Task: estimate the ωB97M-V//ωB97X-D3(BJ) result for the gas-phase dissociation HfCl(NMe2)2⁺ → Hf(NMe2)2 + Cl⁺ (remark: not checked against measurements).
Answer: E_diss at 0 K 12.16 eV

Q: What does ωB97M-V//ωB97X-D3(BJ) give for the gas-phase dissociation CrCl⁺ → Cr⁺ + Cl (remark: not checked against measurements)?
A: The E_diss at 0 K is 2.49 eV.

Q: What does ωB97M-V//ωB97X-D3(BJ) give for the gas-phase dissociation ZrCl3(Me-amd)⁻ → ZrCl3 + Me-amd⁻ (Me-amd: N,N'-dimethylacetamidinato) (remark: not checked against measurements)?
A: The E_diss at 0 K is 3.92 eV.

Q: What does ωB97M-V//ωB97X-D3(BJ) give for the gas-phase dissociation SiMeI3⁺ (rearranged) → SiI3 + CH3⁺ (remark: not checked against measurements)?
A: The E_diss at 0 K is 4.41 eV.

Q: What does ωB97M-V//ωB97X-D3(BJ) give for the gas-phase dissociation SiH(OEt)2⁺ → SiH(OEt) + OEt⁺ (rearranged) (remark: not checked against measurements)?
A: The E_diss at 0 K is 3.34 eV.

Task: estimate the ωB97M-V//ωB97X-D3(BJ) result for the gas-phase dissociation C2F5I⁻ → CF3CFI⁻ + F (parent molecule: pentafluoroiodoethane) (remark: not checked against measurements).
Answer: E_diss at 0 K 4.01 eV

Q: What does ωB97M-V//ωB97X-D3(BJ) give for the gas-phase dissociation Zr(MeCp)2Me⁻ → Zr(MeCp)Me + MeCp⁻ (remark: not checked against measurements; a ground state's spin is unsure)?
A: The E_diss at 0 K is 3.35 eV.

Q: What does ωB97M-V//ωB97X-D3(BJ) give for the reaction ZrH2F⁺(g) → ZrH2(g) + F⁺(g) (remark: not checked against measurements)?
A: The E_diss at 0 K is 16.85 eV.

Task: estimate the ωB97M-V//ωB97X-D3(BJ) result for the gas-phase dissociation SbH2(SMe)⁻ → SbH(SMe) + H⁻ (remark: not checked against measurements).
Answer: E_diss at 0 K 2.18 eV

Task: estimate the ωB97M-V//ωB97X-D3(BJ) result for the gas-phase reaction AsFCl2⁻ → AsCl2⁻ + F (remark: not checked against measurements; a ground state's spin is unsure).
Answer: E_diss at 0 K 4.36 eV

Q: What does ωB97M-V//ωB97X-D3(BJ) give for the gas-phase dissociation Ti(OiPr)2⁺ → Ti(OiPr)⁺ + OiPr (remark: not checked against measurements)?
A: The E_diss at 0 K is 4.73 eV.

Q: What does ωB97M-V//ωB97X-D3(BJ) give for the gas-phase dissociation TaHF3⁻ → TaF3 + H⁻ (remark: not checked against measurements)?
A: The E_diss at 0 K is 3.04 eV.

Q: What does ωB97M-V//ωB97X-D3(BJ) give for the gas-phase dissociation SiH2(iBu)⁺ → SiH(iBu) + H⁺ (remark: not checked against measurements)?
A: The E_diss at 0 K is 9.56 eV.

Task: estimate the ωB97M-V//ωB97X-D3(BJ) result for the gas-phase reaction MoH(CO)3⁻ → Mo(CO)3 + H⁻ (remark: not checked against measurements; unsure, as CCSD(T) disagrees).
Answer: E_diss at 0 K 3.87 eV

Task: estimate the ωB97M-V//ωB97X-D3(BJ) result for the gas-phase dissociation CF3CH=CHF⁺ → CF3CHCF⁺ (rearranged) + H (parent molecule: (E)-1,3,3,3-tetrafluoropropene) (remark: not checked against measurements).
Answer: E_diss at 0 K 1.03 eV

Task: estimate the ωB97M-V//ωB97X-D3(BJ) result for the gas-phase dissociation MoCp(OMe)⁺ → MoCp + OCH3⁺ (rearranged) (remark: not checked against measurements).
Answer: E_diss at 0 K 6.01 eV